DFT results

L12 Ti3Al [Pm-3m]
functional: r²SCAN
magnitude of the spin polarization at the Fermi level: 0.00 %